According to PBEsol, Ta3W4Mo (P4/mmm) has a volume per atom of 16.3 Å³/atom.

According to r2SCAN, neutral antisite cobalt on the vanadium sublattice (Co_V) in VMnCo4Ga2 (R-3m) (32-atom simulation cell, with respect to the elemental phases) (remark: doubtful) has a ΔEf of 0.85 eV.